Computed values

With PBE+D3(BJ), we obtain for VOF (#59) a net magnetization of 0.67 μB per atom.

With PET-OMat-S (machine-learned potential), we obtain for a neutral vacancy on the C sublattice (site 1 of 3) in Ti5AlSiC3 (#160) (40-atom cell, from the pure elements) a defect formation enthalpy ΔHf of 2.51 eV.